First-principles data

| compound | space group | functional | result |
|---|---|---|---|
| BaAg2SnF8 | P2/m | r2SCAN | mean Bader basin volume (Ag) 20.6 Å³; mean Bader basin volume (Ba) 24.6 Å³; mean Bader basin volume (Sn) 9.4 Å³; mean Bader basin volume (F) 14.5 Å³ |
| NdFeGe2 | P-1 | r2SCAN | electrons per atom (filled shells, Nd 5d) 2.3; band centre from the Fermi level (filled shells, Nd 5d) -2.57 eV; electrons per atom (filled shells, Fe 3d) 6.9; band centre from the Fermi level (filled shells, Fe 3d) -2.35 eV; electrons per atom (filled shells, Ge 4s) 1.4; band centre from the Fermi level (filled shells, Ge 4s) -9.02 eV |